DFT results

Task: estimate the r2SCAN result for Cd3Hg3Se2S4 (space group No. 8).
Answer: mean nearest-neighbour (NN) distance of sulfur for a coordination number of 4 2.566 Å